Computed values

At the band alignment in G0W0 (on r²SCAN's bands) level, the (20-1) facet of N6Zn (C2) (remark: a learned potential puts a cut that couldn't be used 0.05 J/m² lower) shows an E_vac − E_VBM (G0W0, lowest-energy surface) of 8.43 eV and an electron affinity χ of the lowest-energy surface from G_0W_0 of 1.92 eV. At the r2SCAN level, T2-MgAl2C2 (P-3m1) shows a shallow-donor binding energy in the hydrogenic effective-mass approximation of 16.2 meV, a donor Bohr radius of 23.3 Å and an effective static dielectric constant seen by a point charge of 19.0.